DFT-PBEsol gives the (0001) facet of Fe$_{6}$ScGe$_{4}$ (#166) (13.1-Å-thick slab) (remark: not the ground state) a surface formation energy of 1.77 J/m2.